Simulation summary

| Formula | Space group | Theory | Result |
|---|---|---|---|
| BaInBi2 | C2/c | r2SCAN+rVV10 | orbital-resolved DOS at EF for Ba 5d (eV⁻¹ per Ba atom) 0.28; orbital-resolved DOS at EF for In 5s (eV⁻¹ per In atom) 0.076; orbital-resolved DOS at EF for In 5p (eV⁻¹ per In atom) 0.15; orbital-resolved DOS at EF for Bi 6s (eV⁻¹ per Bi atom) 0.029; orbital-resolved DOS at EF for Bi 6p (eV⁻¹ per Bi atom) 0.39 |
| AgInCr4Te8 | F-43m | r2SCAN+rVV10 | number of electrons in occupied 4d states per Ag atom 9.9; EF-referenced center of mass of the occupied Ag 4d partial DOS -4.33 eV; number of electrons in occupied 5s states per In atom 1.1; EF-referenced center of mass of the occupied In 5s partial DOS -6.68 eV; number of electrons in occupied 5p states per In atom 1.7; number of electrons in occupied 3d states per Cr atom 4.8 |